Computed values

When a carbon interstitial defect in tetragonal Ta<sub>4</sub>N<sub>3</sub> (space group I4/mmm) (under 1 bar each of CH4 and H2, if no compound forms) is calculated with RPBE on rescaled r2SCAN geometries (remark: not checked against measurements; beyond the dilute limit, so only a formal value), the log10 of the carbon solubility (atoms per host atom) at 400 °C is -0.9 and the log10 of the carbon solubility (atoms per host atom) at 800 °C is 1.3.